Q: What does LDA give for substitutional thallium on the tin site (next to 1 Ge and 3 Sn) in Ge4Si3Sn5 [Cm, monoclinic] (1 in 15)?
A: The density of electronic states g(E) within roughly 0.4 eV on either side of the Fermi level is 0.195 states/eV per atom.